DFT results

Ta2WTiC4, (100)-oriented film, about 9 Å thick, with Zr for the outermost Ti by PBEsol -> density of states within about 0.2 eV of the Fermi energy 0.425 states/eV per atom
Mg8RhAu3 in #12 by PET-MAD-S 1.6 (machine-learned potential) -> Hill-averaged shear modulus GH 26.46 GPa, aggregate Young's modulus Y (VRH) 70.76 GPa, frequency of the highest optical mode at Γ in the computed cell 337.5 cm⁻¹, mixing energy relative to Mg2Rh and Mg2Au in the I4/mmm structure 8.546 meV per atom, Voigt-Reuss-Hill Poisson ratio ν_VRH 0.337, aggregate compressional wave velocity VP 3.973 km s⁻¹
AuCu6Ga in #187, neutral Cu vacancy (site 2 of 2), 24-atom cell, from the pure elements by SevenNet-l3i5 (machine-learned potential) -> formation enthalpy 0.62 eV
TaPd3 in P21/m by r2SCAN -> density of states within about 0.4 eV of the Fermi energy 0.413 states/eV per atom
Au3Ag2Sn3(11-20) slab in #193, 8.2 Å film by HISS (remark: doubtful: it includes the strain energy of another functional's geometry) -> surface energy σ 0.57 J/m2
CoPt3 in Pm-3m, Ga substituting for Pt, 1 in 24 by PBEsol -> density of states within about 0.4 eV of the Fermi energy 1.269 states/eV per atom, spin polarisation in the vicinity of the Fermi level -45.93 %, maximum local spin moment 1.921 μB
MgIn2Ga2 in #127 by PBEsol -> bulk modulus 49 GPa
Ti5Au2Al(100) slab in #139, 6.0 Å film by r2SCAN -> mean nearest-neighbor separation 2.763 Å, slab thickness d between the centres of the outermost atoms 4.006 Å, minimum nearest-neighbour distance 2.684 Å
HfCrCo in Amm2, Fe substituting for Co (next to 2 Co, 4 Cr and 6 Hf), 1 in 12 by r²SCAN+rVV10 -> density of states within about 0.4 eV of the Fermi energy 1.005 states/eV per atom
Ba2VS4 in #11 by HSE06 -> density of states within about 0.4 eV of the Fermi energy 0.001 states/eV per atom, maximum local spin moment 0.934 μB
Nd2BiSb3O8I2 in #107 by PBEsol -> mean atomic volume 17.6 Å3/atom
TaRhNiCu in #119, Ru at the Rh position, 12.5% Ru by TM -> density of states within about 0.4 eV of the Fermi energy 0.484 states/eV per atom
Nb2Pd9In in #123, Pt at the Pd position (site 4 of 4), 1 in 18 by BLYP -> density of states within about 0.4 eV of the Fermi energy 0.815 states/eV per atom
Si7C in #121, B at the C position, 1 in 8 by r2SCAN -> energy of substitution 0.30 eV
pilsenite (Bi4Te3) in #166, Au at the Bi position (6-fold site), 1 in 16 by r2SCAN (remark: doubtful) -> cell parameter along the c axis 43.52 Å
La3YO6 in R-3, P substituting for O (site 1 of 2), 1 in 24 by r2SCAN -> net spin magnetic moment per cell 1 μB, maximum local spin moment 0.527 μB